DFT results

When NaLa5Te8 [I-4] is calculated with r2SCAN meta-GGA, the maximum phonon frequency ω$_{max}$ at the Gamma point (no NAC) is 134 cm^-1, the phonon frequency ω of the strongest Raman-active mode with 120 < ω < 400 cm⁻¹ is 124 cm^-1, the scattering efficiency S of the strongest band at Raman shifts from 120 to 400 cm⁻¹ is 158.2 10⁻⁹ per cm and steradian, the integrated intensity of the strongest Raman peak between 120 and 400 cm⁻¹ relative to the whole spectrum is 2 % and the total Raman scattering efficiency in the 120–400 cm⁻¹ range (excluding LO modes) is 738.4 10⁻⁹ per cm and steradian.